Simulation summary

When the reaction O-Fe(C5H5)* + O3 → O-Fe(C5H5O3)* (oxidant's insertion; following O-H* + FeCp2 → O-Fe(C5H5)* + CpH; the grafted Fe is bonded to one O and one OH of the surface) on hydroxylated α-cristobalite SiO2(101) with 4.9 single silanols per nm² (1.63 nm² slab cell) is calculated with RPBE//r2SCAN+rVV10 (remark: not checked against measurements; a barrierless path may exist; one determinant describes ozone poorly), the energy barrier measured from an intermediate is 0.46 eV, the transition state energy with respect to the isolated reactants is 0.11 eV and the ΔE‡_rev is 0.48 eV.
When the etch step (*Ge)(*GeH)2GeBr + HF(g) → (*Ge)(*GeH)GeBrF + *GeH2 (HF breaking the Ge-Ge chain bond) on H-terminated Ge(110) (one H per surface Ge atom) (periodic slab with a lateral area of 1.36 nm²) is calculated with RPBE//r2SCAN+rVV10 (remark: r2SCAN+rVV10 missed its lab check on barriers), the activation energy from the adsorbed state is 2.56 eV, the barrier height relative to the separated reactants is 2.45 eV and the backward activation energy Ea,b is 0.96 eV.
We ran r2SCAN+rVV10 on the reaction Si-H* + InCl3 → Si-InCl2* + HCl (ligand exchange on a hydrogen-ended surface) on 2×1-reconstructed Si(100) surface with each dimer atom capped by a single hydrogen atom (periodic cell with a 1.18 nm² cross section) (remark: not checked against measurements; a higher saddle may lie on the way; other bonds change too) and found that its activation energy from the adsorbed state is 1.06 eV, its ETS relative to the separated reactants is 0.33 eV, its Ea,rev (from adsorbed products) is 0.74 eV and its effective barrier with desorption included (largest climb from any state to a later one along the reaction path) is 1.06 eV.